Computed values

Q: What does vdW-DF2 give for Sr4Ir2CoPt (space group Pm) (remark: doubtful: it includes the strain energy of another functional's geometry)?
A: The energy of mixing from Sr2IrPt and Sr2IrCo in the R3m structure is 0.120 meV/atom.

Task: estimate the SevenNet-l3i5 (machine-learned potential) result for Sr8Ir4Co3Pt (space group R3m).
Answer: energy of mixing from Sr2IrPt and Sr2IrCo in the R3m structure -6.201 meV/atom